| crystal | symmetry | case | functional | remark | result |
|---|---|---|---|---|---|
| ilmenite-type MgGeO3 | R-3 | -0.5% uniaxial strain along [0001] | PET-OMAD-S (machine-learned potential) | - | strain energy 0.180 meV per atom; tension-positive uniaxial stress -1.191 GPa |
| RuCu5 | Cmmm | at 5 GPa | SevenNet-l3i5 (machine-learned potential) | - | polycrystalline shear modulus in the Voigt-Reuss-Hill approximation 43.68 GPa; Hill Young's modulus EH 121.8 GPa; VRH Poisson's ratio 0.394; polycrystalline longitudinal sound velocity 5.087 km/s; polycrystalline shear wave velocity 2.128 km/s; elastic Debye temperature θD 312.9 K |
| orthorhombic Mn6Cu2In | Immm | - | r2SCAN+rVV10 | not the ground state; doubtful | calculated band gap 0.0 eV |
| monoclinic Cu5S | C2/m | - | WC | - | volume 12 A^3/atom |
| orthorhombic K4Cu2AsSb | Amm2 | -3% uniaxial strain along [100] | hybrid DFT (HSE06) | - | longest Sb bond length in the first coordination shell 2.527 Å |
| Fe3Mn2Ni5 | P3m1 | - | DFT (PBEsol) | doubtful | theoretical density 9.159 g cm⁻³; average nearest-neighbor distance 2.418 Å; a 2.451 Å; lattice parameter c 19.89 Å; mean bond length between the Mn site and its 12 nearest neighbours 2.425 Å |
| trigonal SnSeO | P31 | +1% biaxial strain in the (0001) plane | MACE-MPA-0+D3(BJ) (machine-learned potential) | - | strain energy 0.544 meV per atom; average in-plane stress (tensile positive) 0.350 GPa |
| tetragonal Fe3MnNi12 | P4/mmm | - | DFT (PBEsol) | without LO-TO splitting | highest-frequency Γ mode without LO–TO splitting 294 cm^-1 |